Computed values

Compound	Symmetry	Case	Functional	Remark	Result
Ba7F12Cl2	P-6	Br at the Cl position (18-fold site), site fraction 1/4	r2SCAN	-	calculated widest DOS gap near the Fermi level E_F 6.444 eV; calculated HOMO-LUMO energy gap ΔE_HL 6.444 eV
Ag4Cu	P4/nmm	-	AM05	doubtful: it includes the strain energy of another functional's geometry	E_form 0.06 eV atom⁻¹
Mn3B2	P4/mbm	(101) slab, thickness t = 6.4 Å	AM05	-	density of electronic states g(E) within roughly 0.2 eV on either side of the Fermi level 0.907 states/eV per atom; spin polarisation near the Fermi level 17.28 %; highest spin magnetic moment among all atomic sites 3.071 Bohr magnetons
ZrCoSi	Pnma	Hf at the Zr position, site fraction 1/8	PBEsol	-	density of electronic states g(E) within roughly 0.4 eV on either side of the Fermi level 0.704 states/eV per atom
wurtzite GaAs	P63mc	Rh substituting for Ga, 1 in 24	HSE06	-	cell length a 3.979 Å; lattice parameter c 6.657 Å; avg. dopant–NN distance (4 neighbors) 2.384 Å; relative change in volume per atom -0.427 %
Ca2Au3Sn2	C2/m	neutral Sn vacancy (13-fold site), 42-atom cell	HISS	-	density of electronic states g(E) within roughly 0.4 eV on either side of the Fermi level 0.240 states/eV per atom
YSiO	R-3m	(11-20) slab, thickness t = 3.8 Å	rev-vdW-DF2	-	calculated direct gap E_g,dir 0.430 eV
pyrochlore Y2V2O7	-	-	r2SCAN+rVV10	-	density of electronic states g(E) within roughly 0.4 eV on either side of the Fermi level 0.232 states/eV per atom; spin polarisation near the Fermi level 99.96 %; highest spin magnetic moment among all atomic sites 0.894 Bohr magnetons